ordered Al0.75Ga0.25P (space group P-43m), +1.5% strain along [001], no Poisson relaxation by GGA-PBEsol -> mean nearest-neighbor separation 2.377 Å, minimum first-shell coordination distance d_min of Al 2.377 Å, largest Al–ligand distance in the first coordination shell 2.378 Å
NaZn2Al2 (space group I4/mmm), +1.2% shear strain between [001] and [110] by DFT-LDA -> mean nearest-neighbor separation 2.662 Å, minimum first-shell coordination distance d_min of Na 3.037 Å, largest Na–ligand distance in the first coordination shell 3.064 Å
CdSeTe5Zn5 (space group P3m1), ε_biax = +2.4% in the (11-20) plane, all other strains zero by GGA-PBEsol -> mean nearest-neighbor separation 2.637 Å, minimum first-shell coordination distance d_min of Cd 2.777 Å, largest Cd–ligand distance in the first coordination shell 2.844 Å
TiSnS4 (space group P-3m1), on the lattice of ZrSnS4 by PBE+D3(BJ) -> mean nearest-neighbor separation 2.531 Å, mean bond length between the Ti site and its 6 nearest neighbours 2.481 Å
Co3FeMnNi3 (space group P4mm), in the MnFePd3Ni3 lattice by GGA-PBE -> mean nearest-neighbor separation 2.611 Å, mean bond length between the Co site and its 12 nearest neighbours 2.639 Å
Mo2ReS8Ti (space group Imm2), +1% strain along [100], no Poisson relaxation by PBE+D3(BJ) -> mean nearest-neighbor separation 2.392 Å, minimum first-shell coordination distance d_min of Ti 2.390 Å, largest Ti–ligand distance in the first coordination shell 2.434 Å
ordered Ge0.5Si2Sn0.5C2 (space group Imm2), ε_biax = +2% in the (001) plane, all other strains zero by GGA-PBE -> mean nearest-neighbor separation 2.016 Å, minimum first-shell coordination distance d_min of Si 1.894 Å, largest Si–ligand distance in the first coordination shell 1.979 Å
AgAlH4 (space group I41/a), in the NaAlH4 lattice by GGA-PBEsol -> mean nearest-neighbor separation 1.780 Å, mean bond length between the Ag site and its 8 nearest neighbours 2.300 Å
GaGeS4Sc (space group R3m), in the GeScSbS4 lattice by rVV10 -> mean nearest-neighbor separation 2.537 Å, mean bond length between the Ga site and its 3 nearest neighbours 2.431 Å
TiTe2 (titanium(IV) telluride), two-dimensional crystal by GGA-PBEsol -> mean nearest-neighbor separation 2.746 Å, thickness between the outermost atoms 3.498 Å, a-axis lattice constant 3.666 Å, mean bond length between the Te site and its 3 nearest neighbours 2.746 Å
HgO3Zn2 (space group P3m1), in the CdZn2O3 lattice by r²SCAN -> mean nearest-neighbor separation 1.981 Å, mean bond length between the Hg site and its 4 nearest neighbours 2.230 Å
GeSi2N4 (space group R3m), +3.6% biaxial strain in the (11-20) plane, other dimensions held by DFT-LDA -> mean nearest-neighbor separation 1.876 Å, minimum first-shell coordination distance d_min of N 1.811 Å, largest N–ligand distance in the first coordination shell 2.016 Å